Within r2SCANh, orthorhombic Ag2CdSiS2Se2 (Fmm2) is found to have a calculated bandgap of 1.55 eV.

orthorhombic NbVFe (Imma) was studied in BLYP, where its calculated bandgap equals 0.00 eV.

tetragonal Na2MgSnSe4 (I-4) (at p = 1 GPa) was studied in HSE06, where its calculated bandgap equals 2.74 eV.

pyrite-type SiN2 ((001)-plane biaxial strain: +2.4%, cell clamped out of plane) was studied in PBE0, where its calculated bandgap equals 7.12 eV.

tetragonal ordered Ga0.2Al0.8N (I-4) was studied in RS-DDH, where its calculated bandgap equals 5.01 eV.

Within HSE06, orthorhombic Ca4MgTe4S (Immm) is found to have a calculated bandgap of 2.46 eV.

Within PBEsol, rhombohedral ordered Ga0.6Al0.4P0.4Sb0.6 (R3m) (biaxial ε∥ = -0.5%, (0001) plane) is found to have a calculated bandgap of 0.23 eV.

triclinic ordered ZnSn0.75Ge0.25N2 (P1) (at p = 10 GPa) was studied in HSE06, where its calculated bandgap equals 1.99 eV.